First-principles data

Task: estimate the DFT-HSE06 result for a neutral Ge(Sn) center in GeHfO8Sn2 in Immm, no. 71 (24 atoms per supercell).
Answer: computed maximum gap around the Fermi energy 3.023 eV and computed energy gap between occupied and unoccupied states 3.023 eV

Task: estimate the r²SCAN+rVV10 result for N substituting for O (3-fold site) in orthorhombic CuGeO3 in Pmma (1 in 18) (remark: not the ground state).
Answer: total magnetic moment per cell 7 Bohr magnetons and largest atomic spin magnetic moment 0.763 Bohr magnetons

Task: estimate the DFT-HSE06 result for B6MgSc2 in P6/mmm, no. 191.
Answer: ΔHf -0.66 eV per atom

Task: estimate the AM05 result for CuFePt in Imm2, no. 44.
Answer: magnetic moment per atom 1.08 μ_B/atom

Q: What does DFT (LDA) give for a (100)-oriented surface of CdSn4Te5 in I4, no. 79 (film 9.8 angstroms in thickness) (remark: doubtful: it includes the strain energy of another functional's geometry)?
A: The surface energy γ is 0.38 J/m^2.

Q: What does DFT-PBEsol give for a Pd(Fe) center (next to 8 Fe) in D03 Fe3Ga in Fm-3m, no. 225 (1 of 24 replaced)?
A: The mean density of states in a window of roughly ±0.4 eV centred on EF is 1.020 states/eV per atom, the spin polarization around the Fermi energy is -30.52 %, the total magnetic moment per cell is 45.48 Bohr magnetons and the largest atomic spin magnetic moment is 2.412 Bohr magnetons.

Q: What does DFT-r2SCAN give for Mn8Ga3Ge in Amm2 (remark: doubtful: the average over energy may be far from the value at the Fermi level itself, and can even change the other way)?
A: The mean density of states in a window of roughly ±0.4 eV centred on EF is 0.661 states/eV per atom.

Q: What does RS-DDH give for Br5Li2Mn in Cm, no. 8?
A: The computed energy gap between occupied and unoccupied states is 2.281 eV and the largest atomic spin magnetic moment is 3.996 Bohr magnetons.

Q: What does DFT-r2SCAN give for Ta5Ti in P2_1/m, no. 11?
A: The a-axis lattice constant is 5.733 Å, the b-axis length is 4.653 Å and the lattice parameter c is 8.532 Å.

Q: What does revPBE0 give for a neutral V(Rb) center in F5Hg2Rb in Immm, no. 71 (32 atoms per supercell)?
A: The computed maximum gap around the Fermi energy is 2.914 eV, the computed energy gap between occupied and unoccupied states is 0.279 eV, the total magnetic moment per cell is 1 Bohr magnetons and the largest atomic spin magnetic moment is 0.173 Bohr magnetons.

Q: What does DFT-r2SCAN give for a (10-10) thin film of B6Nb2Y (thickness ≈ 14 Å, indexed as {11-20} in the underlying hexagonal cell, Cr substituted for the outermost Nb) (remark: doubtful)?
A: The E_vac − EF is 5.27 eV.

Q: What does DFT-PBEsol give for Cs3Pd2RbSe4 in Cm, no. 8?
A: The ΔHf is -0.91 eV per atom.

Q: What does DFT-HSE06 give for a Se(Te) center (site 4 of 4) in Mo2NbReTe8 in Pmm2, no. 25 (1 of 32 replaced)?
A: The computed maximum gap around the Fermi energy is 1.033 eV and the computed energy gap between occupied and unoccupied states is 1.033 eV.

Task: estimate the r²SCAN+D3(BJ)-ATM result for a Cd(Al) center in AlLuO3 in Imma, no. 74 (1 of 8 replaced).
Answer: computed maximum gap around the Fermi energy 4.423 eV and computed energy gap between occupied and unoccupied states 0.065 eV

Q: What does optB88-vdW give for the (101) surface of Mg4Pt5Cu in P4/mmm (11.6 Å film)?
A: The E_vac − EF is 4.11 eV.

Task: estimate the DFT-HSE06 result for CuO8SrW2 in P-1, no. 2 (remark: doubtful).
Answer: computed maximum gap around the Fermi energy 3.130 eV